Calculated properties

When the (10-10) surface of TiSe (P63/mmc) (11.6 Å film) is calculated with DFT-PBEsol, the electronic density of states near the Fermi level (within about 0.2 eV) is 0.920 states/eV per atom.

We ran DFT (LDA) on the B1 cadmium telluride (110) surface (6.4 Å thick film) and found that its electronic density of states near the Fermi level (within about 0.2 eV) is 0.463 states/eV per atom.